Simulation summary

At the HSE level, an aluminum vacancy in α-Al2O3 (charge +3, spin 2, about C1 symmetry, nucleus: O with 3 Al at 1.88 to 1.96 Å, with the most spin, mean of 3 alike) (remark: a lower, rearranged state exists; the state is in doubt; the ground state is unsure) shows a ¹⁷O HFC principal value A_ii (lowest in magnitude) of 16.3 MHz, a principal component of A(¹⁷O) with the second-largest magnitude of 17.6 MHz, a ¹⁷O HFC principal value A_ii (greatest in magnitude) of -74.3 MHz and a core-polarization contribution to the ¹⁷O isotropic hyperfine coupling constant of 26.0 MHz.
According to transition-state theory on ωB97M-V//r²SCAN+rVV10, the reaction [C5H7O2]* + Mo(CO)6 → [C5H7O2]Mo(CO)5* + CO at a full inhibitor layer of acetylacetone (enol) (bound by Hacac + NH2* → C5H7O2* + NH3; 3.4 per nm²), less one molecule per cell, on amorphous Si3N4 with 4.3 NH2 and 4.3 NH per nm² (1.16 nm² cell, gas at 10 Pa) (remark: not checked against measurements; an unconfirmed saddle; its edge-sharing tetrahedra may be unusually reactive; one patch of a glass that a learned potential made; the slab has a lower form; with estimated vibrations) has an activation energy of the reaction from the adsorbed state, from the local Arrhenius slope at 250 °C of 1.34 eV, a log k (base 10, k in s⁻¹) for the surface reaction from the adsorbed state at 250 °C of -0.4, a log10(k_−1/s⁻¹) for the reverse step at 250 °C of 4.9 and a log10 of the reactive sticking probability at 250 °C of -10.9.
According to r²SCAN, wurtzite Al0.75Sc0.25N with Be on 8.33% of the cation sites and O on 8.33% of the anion sites (zero pressure, one Al32Sc12Be4N44O4 SQS) has a low-frequency dielectric constant for E ⊥ c, clamped cell of 8.96 and an ε_zz (static, z ∥ c) at constant strain of 12.00.
According to transition-state theory on r²SCAN-D4//PBE0-D3(BJ), the gas-phase reaction Se(NHMe)2 → SeH(NHMe) + HN=CH2 (remark: not checked against measurements) has a log10(k∞/s⁻¹) at 200 °C of -5.9, a log10(k∞/s⁻¹) at 300 °C of -2.5 and a log10(k∞/s⁻¹) at 400 °C of -0.1.
At the DD-PBE0 level, one excess H2O in molecular or dissociated (2 OH) form in a-InGaZnO4 generated by melt quenching at 3 K/ps (at a site beside a void where it rests at charge 0 as a whole molecule, with O bonded to Zn at 2.08 Å, Fermi level at the conduction band minimum, against water vapour) (remark: a learned potential made the glass; not checked against measurements, and a related check on crystals missed; without dispersion; one site in one model) shows an E_f (q = 0) of -0.14 eV.
According to r²SCAN-D4/SMD//B3LYP-D4 with no outer waters, the aqueous conversion of [CoCl2(OH)(H2O)2]⁻ (trigonal bipyramidal, quartet) to [CoCl2(OH)(H2O)]⁻ (tetrahedral, quartet) (balanced by liquid water) (remark: not checked against measurements) has a standard Gibbs energy change (ΔG°, 25 °C) of -10.4 kJ mol⁻¹.
According to ωB97M(2)//PBE0-D3(BJ), the gas-phase reaction CrO2Cl2 + NH3 → CrO2Cl(NH2) + HCl (remark: not checked against measurements; the barrier from the reactants' complex may be much higher) has a one-step activation enthalpy at 298 K relative to the separated reactants of 78.1 kJ mol⁻¹.
According to RPBE ΔSCF on r²SCAN+rVV10 geometries, a Si atom (in H7NSi3; bonded to 2 H and N, and to Ti of the surface) of reacted trisilylamine (split into H8NSi3 (on Si and Ti) and H (on Si and Ti)) on clean (001) face of TiSi2 in the C54 structure (areal coverage of 0.64 per square nanometer) (remark: its lab check passed, but had no case like this; the thin slab distorts; the surface is metastable, as it has a lower form; other products may be lower) has a Si 2p3/2 binding energy (referenced to the Fermi level, calibrated to one measured line) of 99.93 eV and a Si 2p3/2 chemical shift referenced to the substrate's own Si 2p3/2 line of 0.86 eV.
According to scalar-relativistic ωB97M-V, a pair of neutral Co and Os atoms in vacuum (lowest-energy state found, zero impact parameter, as a function of c.m. collision energy) (remark: not checked against measurements) has a minimum internuclear distance at a collision energy of 300 eV of 0.853 Å, a minimum internuclear distance at a collision energy of 1000 eV of 0.646 Å and a minimum internuclear distance at a collision energy of 3000 eV of 0.4711 Å.
At the DD-PBE0 on HSE06 geometries level, a substitutional silicon impurity at the hafnium site in orthorhombic HfO2 (Pca21) (charge +1, spin 1/2, about C1 symmetry, nucleus: Hf with 7 O at 2.10 to 2.24 Å, 3.62 Å from the atom with the most spin) (remark: the electron may be partly the host's own; the isotropic part lacks core polarization) shows a ¹⁷⁷Hf isotropic hyperfine parameter a_iso of -7.76 MHz and a dipolar ¹⁷⁷Hf hyperfine coupling constant T (A∥ = a_iso + 2T) of 0.23 MHz.
At the LDA level, polar orthorhombic (Pca21) ZrO2 with Ce on 6.25% of the cation sites ((111) film at -2% biaxial strain, one quasi-random Zr30Ce2O64 cell, single domain, axis 1 the long one and 3 along the polarization as counted from fluorite) (remark: not checked against measurements) shows a stress-form piezoelectric constant (e33) of -2.54 C m⁻², a stress-form piezoelectric constant (e31) of -0.86 C m⁻², a stress-form piezoelectric constant (e32) of -1.93 C m⁻², a stress-form piezoelectric constant (e15) of -0.05 C m⁻² and a stress-form piezoelectric constant (e24) of 0.85 C m⁻².
According to scalar-relativistic CCSD(T), a pair of neutral Kr and Nb atoms in vacuum (zero of energy at infinitely separated atoms, lowest electronic state obtained) (remark: not checked against measurements) has a pair potential V(r) at r = 0.9 Å of 297.5 eV, a pair potential V(r) at r = 1 Å of 196.7 eV, a pair potential V(r) at r = 1.1 Å of 131.3 eV, a pair potential V(r) at r = 1.2 Å of 88.73 eV, a pair potential V(r) at r = 1.3 Å of 60.00 eV and a pair potential V(r) at r = 1.4 Å of 40.90 eV.
According to transition-state theory on rev-vdW-DF2//r²SCAN+rVV10, the reaction PH3(g) → PH2* + H* (dissociative adsorption; PH2 goes to the Si atom and H to the Ge atom) at two bonded surface atoms (bare Si and bare Ge) on otherwise H-saturated Si(110) (surface cell area 1.25 nm²) (remark: r2SCAN+rVV10 missed its lab check on barriers) has a log10(rate/s⁻¹) per free site from the gas at 1 Torr, 400 °C of 3.4, a log10(rate/s⁻¹) per free site from the gas at 1 Torr, 600 °C of 3.1, a log10(rate/s⁻¹) per free site from the gas at 1 Torr, 800 °C of 3.0, a log10(rate/s⁻¹) per free site from the gas at 1 Torr, 1000 °C of 3.0, a log₁₀ of the first-order rate constant for reaction from the adsorbed state, in s⁻¹, at 400 °C of 7.9 and a log₁₀ of the first-order rate constant for reaction from the adsorbed state, in s⁻¹, at 600 °C of 9.0.
At the detailed balance with unit sticking on RPBE//rev-vdW-DF2 level, Mo(110) with adsorbed SiH2F2 (remark: the same calculation in rev-vdW-DF2 missed its lab check on binding energies; some starts fell apart, so it may be short-lived) shows a log10 k_des (s⁻¹) at 200 °C of 1.6, a log10 k_des (s⁻¹) at 300 °C of 4.3 and a log10 k_des (s⁻¹) at 400 °C of 6.1.
At the GGA-PBEsol level, brookite TiO2 with 2 Mg for Ti and 2 O vacancies in 8 formula units (fully optimized lattice, most stable atomic arrangement found) (remark: the same calculation in r2SCAN+rVV10 missed its lab check; the rutile cell is probably only metastable; the brookite cell is partly reconstructed; these methods wrongly put other TiO2 phases below rutile; the brookite cell's phonons weren't tested) shows an energy difference ΔE relative to the rutile structure of -138.6 meV per formula unit.
According to ωB97X-D3(BJ), the gas-phase addition pathway from VOCl3 + SiH4 to VH(SiH3O)Cl3 has a net charge on the V atom in reactant 1 by Hirshfeld partitioning of 0.45 e, a second reactant's reacting Si–H bond length of 1.48 Å, a Mayer bond order (MBO) of the reactive Si–H bond in the second reactant of 0.96 and a charge on the silicon centre in the second reactant by Hirshfeld partitioning of 0.29 e.